crystal, symmetry, theory, shear modulus [GPa], Young's modulus [GPa]
As1 Hf2 Te2, "R-3m, No. 166", r2SCAN+rVV10, 28, 70